DFT results

compound & space group & functional & self-trapped hole (STH) level above E$_{v}$ [eV] & E$_{ST}$ (hole) [eV] \\
\hline
CsHf2Sb3O12 & R-3c & DFT (r2SCAN) & 3.08 & 1.312 \\